Within DFT-HSE06, Cd3SeS2 (Cc) is found to have a calculated least direct gap of 1.85 eV.
orthorhombic BaCaMgSb2 (Cmc21) was studied in r²SCAN+rVV10, where its calculated least direct gap equals 0.85 eV.
triclinic Ga2GeO5 (P-1) was studied in DFT-HSE06, where its calculated least direct gap equals 4.76 eV and its calculated band gap with spin-orbit coupling equals 4.67 eV.
hexagonal delafossite YCuO2 was studied in DFT-r2SCAN, where its calculated least direct gap equals 3.01 eV.
trigonal Rb3LaSb2O6 (P-3m1) was studied in DFT-HSE06, where its calculated least direct gap equals 4.30 eV.
Within r²SCAN0, cubic La3In5O12 (Ia-3d) is found to have a calculated least direct gap of 4.84 eV, a calculated band gap with spin-orbit coupling of 4.83 eV, a density of 6.69 g/cm³ and an energy above competing phases of 47 meV/atom.
cubic Er2Ti2O7 (Fd-3m) was studied in DFT-HSE06 (remark: 4f levels left out), where its calculated least direct gap equals 4.49 eV.
orthorhombic ZnMoTeO6 (P21212) was studied in DFT-HSE06, where its calculated least direct gap equals 4.25 eV.
Within DFT-HSE06, monoclinic Tl4SiS4 (Cc) is found to have a calculated least direct gap of 2.98 eV, a density of 5.98 g/cm³ and an energy above competing phases of -25 meV/atom. Measurements on Tl4SiS4 (monoclinic) find a density of 6.59 g/cm³ (calculated from lattice parameters, X-ray).
Within DFT-HSE06, orthorhombic SrCd2O3 (Immm) is found to have a calculated least direct gap of 2.04 eV and a calculated band gap with spin-orbit coupling of 1.32 eV.
Within DFT-HSE06, Sr3Ga3TaSi2O14 (P321) is found to have a calculated least direct gap of 5.90 eV, a density of 5.08 g/cm³ and an energy above competing phases of -14 meV/atom. As measured, it has a density of 5.12 g/cm³ (langasite type, single crystal, 298 K).
Within DFT-HSE06, tetragonal MgCd2ZnS4 (I-4) is found to have a calculated least direct gap of 2.94 eV.
orthorhombic HgCd2S3 (Fdd2) was studied in r²SCANh, where its calculated least direct gap equals 1.47 eV, its calculated band gap with spin-orbit coupling equals 1.46 eV, its density equals 5.67 g/cm³ and its energy above competing phases equals 13 meV/atom.
Sr2IrO5 (Pnma) was studied in DFT-HSE06, where its calculated least direct gap equals 2.01 eV.
Within DFT-r2SCAN, tetragonal MgCd2ZnTe4 (I-4) is found to have a calculated least direct gap of 1.73 eV.
Lu2Hf2O7 (C2/m) was studied in r²SCAN0, where its calculated least direct gap equals 7.01 eV, its density equals 7.96 g/cm³ and its energy above competing phases equals 141 meV/atom. As measured, Lu2Hf2O7 (disordered fluorite, Fm-3m) has a density of 9.4 g/cm³ (approximate value).
Within DFT-HSE06, orthorhombic NaAlP2S6 (Fdd2) is found to have a calculated least direct gap of 3.78 eV.
Within DFT-r2SCAN, Ba2SrUO6 (Fm-3m) is found to have a calculated least direct gap of 2.52 eV.
Within DFT-HSE06, cubic pyrochlore Ca2Nb2O7 is found to have a calculated least direct gap of 3.05 eV, a calculated band gap with spin-orbit coupling of 3.04 eV, a density of 4.45 g/cm³ and an energy above competing phases of 39 meV/atom. When Ca2Nb2O7 (P21) is measured, the density is 4.39 g/cm³. When Ca2Nb2O7 (phase not stated) is measured, the band gap is 4.3 eV (powder).
tetragonal Cu2HgSiTe4 (I-42m) was studied in HSE06+D3, where its calculated least direct gap equals 1.01 eV, its calculated band gap with spin-orbit coupling equals 0.72 eV, its density equals 6.73 g/cm³ and its energy above competing phases equals -16 meV/atom. Measurements on it find a density of 6.5416 g/cm³ (tetragonal, calculated from X-ray cell).
Within DFT-HSE06, monoclinic AgGa(SO4)2 (C2/m) is found to have a calculated least direct gap of 5.25 eV, a density of 3.89 g/cm³ and an energy above competing phases of -4 meV/atom.
Within DFT-HSE06, Ba5In2Sb6 (Pbam) is found to have a calculated least direct gap of 0.45 eV.
Within DFT-HSE06, chalcopyrite ZnSiAs2 (I-42d) is found to have a calculated least direct gap of 1.75 eV. As measured, ZnSiAs2 (I-42d) has a smallest direct gap of 2.12 eV (chalcopyrite, 300 K, A transition, pseudodirect material).
monoclinic Sr2ErBiO6 (P21/c) was studied in DFT-HSE06 (remark: 4f levels left out), where its calculated least direct gap equals 4.02 eV.